InGa3Se2S2 (P3m1), neutral S-on-Se antisite (next to 3 In), 32-atom cell
functional: PBE+D3(BJ)
mean radial displacement of the defect's first coordination shell (positive outward): -0.015 Å
greatest distance moved by any host atom: 0.019 Å

Cs2SnI6 double perovskite, neutral antisite tin on the iodine sublattice (SnI), 36-atom simulation cell
functional: r2SCAN
mean radial displacement of the defect's first coordination shell (positive outward): 0.076 Å
greatest distance moved by any host atom: 0.535 Å

CdZn5O6 (R3), neutral Zn vacancy (site 1 of 3), 24-atom cell
functional: PBEsol
mean radial displacement of the defect's first coordination shell (positive outward): 0.247 Å
greatest distance moved by any host atom: 0.506 Å

In2Si2O7 (C2/m), neutral Si vacancy, 33-atom cell
functional: PBE
mean radial displacement of the defect's first coordination shell (positive outward): 0.087 Å
greatest distance moved by any host atom: 0.460 Å

In3AlO6 (No. 146), neutral antisite aluminum on the indium sublattice (AlIn) (site 1 of 3), 40-atom simulation cell
functional: PBE
mean radial displacement of the defect's first coordination shell (positive outward): -0.178 Å
greatest distance moved by any host atom: 0.250 Å

rhombohedral BiFeO3, neutral iron monovacancy (VFe), 30-atom simulation cell
functional: PBE
mean radial displacement of the defect's first coordination shell (positive outward): 0.242 Å
greatest distance moved by any host atom: 0.293 Å

NaBiTi2O6 (R3), neutral Bi vacancy, 40-atom cell
functional: r2SCAN
mean radial displacement of the defect's first coordination shell (positive outward): 0.096 Å
greatest distance moved by any host atom: 0.404 Å

YSc2InN4 (No. 119), neutral scandium monovacancy (VSc) (site 1 of 2), biaxial ε∥ = -0.75% on (001), 40 atoms/cell
functional: PBEsol
mean radial displacement of the defect's first coordination shell (positive outward): 0.210 Å
greatest distance moved by any host atom: 0.249 Å

Th2SiGeO8 (I-4m2), neutral Si vacancy, 48-atom cell
functional: r2SCAN
mean radial displacement of the defect's first coordination shell (positive outward): 0.078 Å
greatest distance moved by any host atom: 0.102 Å

In2GaAl2P5 (No. 8), neutral phosphorus monovacancy (VP) (site 1 of 5), 30-atom simulation cell
functional: r2SCAN
mean radial displacement of the defect's first coordination shell (positive outward): -0.274 Å
greatest distance moved by any host atom: 0.488 Å

PbGe (F-43m), neutral Pb-on-Ge antisite, 32-atom cell
functional: PBE
mean radial displacement of the defect's first coordination shell (positive outward): 0.180 Å
greatest distance moved by any host atom: 0.180 Å

HfZr2TiO8 (No. 21), neutral antisite hafnium on the zirconium sublattice (HfZr), 36-atom simulation cell
functional: r2SCAN
mean radial displacement of the defect's first coordination shell (positive outward): -0.013 Å
greatest distance moved by any host atom: 0.024 Å

C3Si (No. 115), neutral antisite silicon on the carbon sublattice (SiC) (next to 2 C and 2 Si), biaxial ε∥ = +1% on (001), 32 atoms/cell
functional: PBEsol
mean radial displacement of the defect's first coordination shell (positive outward): 0.221 Å
greatest distance moved by any host atom: 0.256 Å

SnGeSe2 (No. 31), neutral antisite tin on the germanium sublattice (SnGe), 32-atom simulation cell
functional: rVV10
mean radial displacement of the defect's first coordination shell (positive outward): 0.104 Å
greatest distance moved by any host atom: 0.129 Å

Li2MnF6 (P42/mnm), neutral F vacancy (site 1 of 2), 36-atom cell
functional: PBEsol
mean radial displacement of the defect's first coordination shell (positive outward): 0.226 Å
greatest distance moved by any host atom: 0.387 Å

wurtzite AlN, neutral nitrogen monovacancy (VN), 36-atom simulation cell
functional: r2SCAN
mean radial displacement of the defect's first coordination shell (positive outward): -0.010 Å
greatest distance moved by any host atom: 0.072 Å

Lu2TaNbO8 (P2), neutral Lu vacancy (site 2 of 2), 24-atom cell
functional: r2SCAN
mean radial displacement of the defect's first coordination shell (positive outward): 0.156 Å
greatest distance moved by any host atom: 0.299 Å

GeSi2O6 (No. 5), neutral oxygen monovacancy (VO) (site 2 of 3), 36-atom simulation cell
functional: PBE
mean radial displacement of the defect's first coordination shell (positive outward): -0.282 Å
greatest distance moved by any host atom: 0.424 Å

Sc2Ni2Sn (No. 127), neutral antisite tin on the nickel sublattice (SnNi), 30-atom simulation cell
functional: PBEsol
mean radial displacement of the defect's first coordination shell (positive outward): 0.161 Å
greatest distance moved by any host atom: 0.203 Å

W4S5Se3 (No. 6), neutral tungsten monovacancy (VW) (site 2 of 4), 24-atom simulation cell
functional: PBE+D3(BJ)
mean radial displacement of the defect's first coordination shell (positive outward): -0.034 Å
greatest distance moved by any host atom: 0.490 Å

ZnCd2Se2Te (No. 156), neutral antisite zinc on the tellurium sublattice (ZnTe), 24-atom simulation cell
functional: r2SCAN
mean radial displacement of the defect's first coordination shell (positive outward): 0.046 Å
greatest distance moved by any host atom: 0.443 Å

Ba2PCl (No. 166), neutral antisite phosphorus on the chlorine sublattice (PCl), 28-atom simulation cell
functional: LDA
mean radial displacement of the defect's first coordination shell (positive outward): -0.070 Å
greatest distance moved by any host atom: 0.071 Å

AlGa3B2P6 (No. 6), neutral antisite phosphorus on the gallium sublattice (PGa) (site 3 of 3), 24-atom simulation cell
functional: PBE
mean radial displacement of the defect's first coordination shell (positive outward): 0.008 Å
greatest distance moved by any host atom: 0.318 Å

LiMgAs (No. 216), neutral antisite magnesium on the lithium sublattice (MgLi), 48-atom simulation cell
functional: r2SCAN
mean radial displacement of the defect's first coordination shell (positive outward): -0.021 Å
greatest distance moved by any host atom: 0.071 Å